Simulation summary

crystal, space group, system, method, result
NH4Mo5S10·2NH3, Pm, (010) surface, r2SCAN+rVV10, surface formation energy 0.27 J/m^2
Ca2SiO4, Pna21, -, HSE06, calculated Eg^dir 6.09 eV
CuMgTeSe₃O₁₀, P1, -, r2SCAN+U+rVV10, shear elastic modulus 24 GPa; elastic modulus 58 GPa
AgCuHgSnS₄, I4̄, -, HSE06, enthalpy of formation -0.36 eV atom⁻¹